Simulation summary

At the r2SCAN+rVV10 level, Co$_4$V$_2$Si$_3$Ge (Amm2, orthorhombic) (remark: doubtful: it includes the strain energy of another functional's geometry) shows an energy of mixing from Co2VSi2 and Co2VGe2 in the I4/mmm structure of -0.970 meV/atom.